Cu$_{2}$CdSiSe$_{2}$Te$_{2}$ (space group Fmm2, orthorhombic) | r²SCAN | G$_{VRH}$: 24.38 GPa | Young's modulus E in the Hill approximation: 64.30 GPa | ν (Hill average): 0.319 | longitudinal wave velocity of the polycrystalline aggregate: 4.039 km s⁻¹ | transverse sound velocity v$_{t}$ of the polycrystalline aggregate: 2.083 km s⁻¹
Ru$_{2}$CoNi$_{2}$Al$_{3}$ (space group R3m, rhombohedral), uniaxial strain ∥ [1-100]: +1% | GGA-PBEsol | average strain perpendicular to the loading direction: -0.315 %
Pt5Au (space group P-62m), on the lattice of Pt5Cu | r²SCAN | bulk modulus B: 329 GPa
Si7C (space group Pm), at 10 GPa | v2-sregTM | electronic DOS in a window of about ±0.2 eV centered on the Fermi energy: 0.088 states/eV per atom